Computed values

Calculations on SrBe(OH)4 (P21) with HSE06 hybrid DFT yield a calculated band gap of 6.7 eV.